Computed values

SnLiKF$_{6}$ [P$\bar{3}$1c, #163] was studied in DFT (r2SCAN), where its electrons per atom (filled shells, F 2p) equals 5.7 and its band centre from the valence band top (filled shells, F 2p) equals -0.89 eV.
CdAl4As4S [R3m] was studied in DFT (r2SCAN), where its electron density of states mass equals 0.87 m_e, its effective density of conduction states at 300 K equals 2e+19 per cm³, its distance to the next conduction band equals 0.45 eV, its hole mass equals 0.83 m_e, its hole density of states mass equals 1.7 m_e and its effective density of valence states at 300 K equals 5.8e+19 per cm³.
Pd$_{2}$CoSe$_{4}$ [Imma, #74] was studied in DFT (r2SCAN), where its reflectance (450 nm) equals 50 %, its reflectance (550 nm) equals 53 %, its reflectance (633 nm) equals 50 % and its reflectance (650 nm) equals 50 %.
YHfPt [P4/nmm] was studied in DFT (r2SCAN), where its interband ε2 (3 eV) equals 6.9 and its interband ε2 (5 eV) equals 10.
Within DFT (r2SCAN), Sc$_{3}$NpB$_{4}$O$_{12}$ [C2, #5] is found to have a nearest neighbours (B–O) of 1.37 Å, a nearest neighbours (Sc–O) of 2.06 Å and a nearest neighbours (Np–O) of 2.44 Å.
MoTl$_{3}$F$_{7}$ [Cm, #8] was studied in hybrid DFT (HSE06), where its computed band gap equals 2.94 eV.
Rh$_{2}$In$_{2}$O$_{7}$ [Fd$\bar{3}$m, #227] was studied in DFT (r2SCAN), where its interband ε2 (3 eV) equals 2.1 and its interband ε2 (5 eV) equals 7.1.
Within DFT (r2SCAN), SrMg4Sn2 [P42/mnm] is found to have a resistivity times mean free path along worst axis of 32.1 ×10⁻¹⁶ Ω m².